Computed values

formula; symmetry; method; remark; ΔE_f [eV atom⁻¹]
SrCa3Mg4; P4/mmm; DFT-r2SCAN; -; -0.06
SrCa2Mg2Ga2; R-3m; DFT-HSE06; doubtful: it includes the strain energy of another functional's geometry; -0.28
Sc3PdPt2Sn3; P-62m; TM; doubtful: it includes the strain energy of another functional's geometry; -1.00
Na2In2AsP; P-1; DFT-r2SCAN; -; -0.47
PtNb2S6; C2/m; r2SCAN+rVV10; doubtful: it includes the strain energy of another functional's geometry; -1.02
Ti4Ta4W3; C2/m; GAM; doubtful: it includes the strain energy of another functional's geometry; 0.04
Ba8AgAs5; I-4; DFT-PBEsol; -; -1.02
Sn2HfF8; C2/m; WC; doubtful: it includes the strain energy of another functional's geometry; -3.03